- HfO<sub>2</sub> (space group Pca2<sub>1</sub>, #29), Al dopant on a Hf site, total magnetic moment 2 μB for q = +1 and 1 μB for q = 0: HISS (remark: the same atoms are lower as another defect; such values missed their lab check) Franck–Condon energy E<sub>FC</sub> in final charge state +1, from the ground-state geometry of initial charge state 0 1.37 eV, Huang–Rhys factor in charge state +1, starting from the geometry of charge state 0 40, effective mode energy in charge state +1, one-dimensional +1/0 configuration coordinate 29 meV, Franck–Condon energy E<sub>FC</sub> in final charge state 0, from the ground-state geometry of initial charge state +1 1.49 eV, Huang–Rhys factor in charge state 0, starting from the geometry of charge state +1 41, effective mode energy in charge state 0, one-dimensional +1/0 configuration coordinate 32 meV
- tetragonal TiSrO<sub>3</sub> (space group I4/mcm, #140), Rh dopant on a Ti site, total magnetic moment 1 μB for q = 0 and 0 μB for q = -1: DD-r2SCAN (remark: depends on the cell's size; may include a distortion of the host itself; such values missed their lab check) Franck–Condon energy E<sub>FC</sub> in final charge state 0, from the ground-state geometry of initial charge state -1 0.83 eV, Huang–Rhys factor in charge state 0, starting from the geometry of charge state -1 15, effective mode energy in charge state 0, one-dimensional 0/-1 configuration coordinate 46 meV, Franck–Condon energy E<sub>FC</sub> in final charge state -1, from the ground-state geometry of initial charge state 0 0.85 eV, Huang–Rhys factor in charge state -1, starting from the geometry of charge state 0 15, effective mode energy in charge state -1, one-dimensional 0/-1 configuration coordinate 48 meV
- alpha-BeO, Li dopant on a Be site, total magnetic moment 1 μB for q = 0 and 0 μB for q = -1: DD-r2SCAN (remark: such values missed their lab check) Franck–Condon energy E<sub>FC</sub> in final charge state 0, from the ground-state geometry of initial charge state -1 1.47 eV, Huang–Rhys factor in charge state 0, starting from the geometry of charge state -1 16, effective mode energy in charge state 0, one-dimensional 0/-1 configuration coordinate 82 meV, Franck–Condon energy E<sub>FC</sub> in final charge state -1, from the ground-state geometry of initial charge state 0 1.75 eV, Huang–Rhys factor in charge state -1, starting from the geometry of charge state 0 16, effective mode energy in charge state -1, one-dimensional 0/-1 configuration coordinate 101 meV
- quartz (SiO<sub>2</sub>) (space group P3<sub>2</sub>21, #154), vacancy-H pair (Va<sub>Si</sub>–H<sub>i</sub>), M<sub>tot</sub> = 1 μ_B at q = -2, M<sub>tot</sub> = 0 μ_B at q = -3, metastable state at q = -3: HSE06 hybrid DFT (remark: one charge is never the lowest (negative U); an unsure charge correction; such values missed their lab check) Franck–Condon energy E<sub>FC</sub> in final charge state -2, from the ground-state geometry of initial charge state -3 1.37 eV, Franck–Condon energy E<sub>FC</sub> in final charge state -3, from the ground-state geometry of initial charge state -2 2.59 eV